Computed values

| formula | symmetry | system | functional | remark | result | expt. |
|---|---|---|---|---|---|---|
| tetragonal intermetallic Fe₂Co₅ | I4/mmm, No. 139 | -1% equibiaxial strain in (001) | r2SCAN | doubtful | E(ε) − E(0) 1.697 meV atom⁻¹; average in-plane stress (tensile positive) -2.076 GPa | - |
| monoclinic Lu₄In₄AlGaN₁₀ | Pm, No. 6 | - | r2SCAN | doubtful | hole conductivity effective mass (directional harmonic mean) 0.732 m_0 | - |
| NaCl-type AgI | - | - | PBE+D3 | - | VRH Poisson's ratio 0.362; polycrystalline longitudinal elastic wave velocity v_l 2.816 km/s; polycrystalline transverse sound velocity 1.311 km/s; Debye temperature (elastic) 145.0 K | AgI (phase not stated): longitudinal speed of sound 2.29 km/s (298 K), transverse speed of sound 0.88 km/s (298 K), Debye temperature 134 K; AgI (wurtzite, P63mc): Poisson's ratio 0.413 (298 K, Hill average of measured single-crystal constants, ultrasonic pulse) |
| orthorhombic MoIrSiGe | Pmm2, No. 25 | 6 GPa | r2SCAN | - | electronic DOS in a window of about ±0.4 eV centered on the Fermi energy 0.490 states/eV per atom | - |